Calculated properties

crystal & case & theory & remark & result \\
\hline
CHC + O → C2 + OH reaction with all species adsorbed on Ru(10$\bar{1}$1) & - & r2SCAN+rVV10//rev-vdW-DF2 & not checked against measurements & ΔE$_{rxn}$ (species adsorbed separately) 0.91 eV \\
amorphous SiO2 with 4.1 OH per nm² & reaction O-[C2H6ClSi]* + Ru(EtCp)2 → O-Ru(EtCp)* + [C2H6ClSi]EtCp (Ru(EtCp)2 = bis(ethylcyclopentadienyl)ruthenium) at a full inhibitor layer of dichlorodimethylsilane (bound by SiMe2Cl2 + H* → SiC2H6Cl* + HCl; 2.8 per nm²), less one molecule per cell,, 1.45 nm² cell & r2SCAN+rVV10 & not checked against measurements; one patch of a glass that a learned potential made; the slab has a lower form & ΔE$_{rxn}$ (separated reactants → separated products) 3.16 eV \\